crystal & system & theory & remark & initial-state O 1s core-level binding energy shift relative to the O average in the defect-free film [eV] & initial-state ΔBE(O 1s) vs. the same atom without the defect [eV] \\
\hline
In-Ga-Zn oxide (amorphous, 3:1:2 metal atomic ratio) & O atom (bonded to 3 In and 1 Zn; 3.12 Å from the defect) at interstitial H (charge -1; as a hydroxyl; nearest metals Zn at 2.3 Å, Ga at 2.4 Å, Zn at 2.7 Å, In at 2.8 Å and Ga at 2.8 Å) & r2SCAN meta-GGA & not checked against measurements; a learned potential made the glass; it may ionize in a larger cell; metals trap two of the electrons, and in HSE06 such forms are almost never as stable as charge +1; includes a lasting rearrangement of the glass; without the cell's charged background, about 0.2 eV higher per unit of positive charge; with the core hole its sign may differ & 0.24 & 0.18 \\